DFT results

According to optB88-vdW//r²SCAN+rVV10, Si3H8 adsorbed on dried amorphous SiO2, with strained, exposed Si and 1.4 free OH per nm² (1.45 nm² cell) (remark: not checked against measurements; one patch of a glass that a learned potential made; the slab has a lower form) has a non-dissociative adsorption energy (negative if bound) of -0.78 eV.